Simulation summary

According to ωB97X-D3(BJ), the gas-phase protolysis TaH3Cp2 + PH3 → TaH3(PH2)Cp + CpH has a Ta–P internuclear separation for the new bond in the first-listed product of 2.34 Å, a Mayer bond index for the Ta-P bond formed in the first product of 1.53, a Hirshfeld stockholder charge on the first product's tantalum atom of 0.33 e, an interatomic distance R(H-C) of the newly created bond in the second product of 1.11 Å and a Mayer bond order of the new H-C bond in the second product of 0.92. According to ωB97X-D3(BJ), the gas-phase reaction Ta(CH3)3Cl2 + PH3 → Ta(CH3)3(PH2)Cl + HCl has a Ta–P internuclear separation for the new bond in the first-listed product of 2.52 Å, a Mayer bond index for the Ta-P bond formed in the first product of 1.06, a Hirshfeld stockholder charge on the first product's tantalum atom of 0.65 e, an interatomic distance R(H-Cl) of the newly created bond in the second product of 1.28 Å and a Mayer bond order of the new H-Cl bond in the second product of 0.99.